Formula & Space group & System & Method & Result \\
\hline
ordered W$_{0.5}$Mo$_{0.5}$Te$_{2}$ & Cm & - & r²SCAN & mean atomic volume 27 Å^3/atom \\
LiTi$_{5}$N$_{6}$ & C2/m & spin-orbit: if heavy & phonons alone in r²SCAN, at 300 K & phonon contribution to the electrical resistivity at 300 K at the r2SCAN level, with any spin-orbit coupling (SOC) correction included 27.28 uOhm cm; r2SCAN electron mean free path at 300 K, including any spin-orbit correction 4.3 nm \\